crystal & space group & method & remark & ΔH$_f$ [eV atom⁻¹] \\
\hline
HgSbAs & C2/m & TM & doubtful: it includes the strain energy of another functional's geometry & 0.10 \\
Ba$_2$SrY$_3$Ag$_3$Sn$_3$ & No. 44 & LDA & doubtful: it includes the strain energy of another functional's geometry & -0.43 \\
TiSiSe & No. 129 & RPA@r²SCAN & doubtful: it includes the strain energy of another functional's geometry & -0.89 \\
Fe$_2$CoPd$_3$Ni$_2$ & No. 160 & MACE-MPA-0 (machine-learned potential) & - & 0.06 \\